With PET-OMat-S (machine-learned potential), we obtain for MgGeSi2N4 [I-4] an elastic constant C11 of 257.7 GPa, an elastic constant C12 of 100.7 GPa, an elastic constant C13 of 134.2 GPa, an elastic constant C33 of 154.5 GPa and an elastic constant C44 of -411.4 GPa. Calculations on pyrochlore Y₂Hf₂O₇ [Fd3̄m, cubic] with r2SCAN meta-GGA yield a volume of 13.0 Å³/atom.